## GeSi2 (C2/m), +1.5% biaxial strain in the (001) plane
GFN1-xTB (tight binding) results
volume per atom: 23.2 Å3/atom

## CoNiSi4 (P4/mmm), +0.5% biaxial strain in the (001) plane
GFN1-xTB (tight binding) results
volume per atom: 14.2 Å3/atom

## NbPtSe₄ (#10)
r²SCAN+rVV10 results
average of the 6 shortest interatomic distances from the Nb site: 2.603 Å

## HfO₆SnSr₂ (#12)
MS2 results
formation energy per atom: -3.03 eV atom⁻¹